DFT results

When a C dangling bond (backed by three C, a C on a Si site of the top layer) with added S near the interface of SiO2 on the polar faces of 4H-SiC (model 4) (1.1 Å inside 4H-SiC from interface 1, SiO<sub>2</sub>/4H-SiC on the (0001) Si face) is calculated with DFT-HSE06 (remark: one site in one model; a lower structure may be missing; its depth differs with its charge; this method missed its lab check), the Fermi level above the 4H-SiC VBM at which charge states 0 and -1 have equal formation energy is 2.19 eV.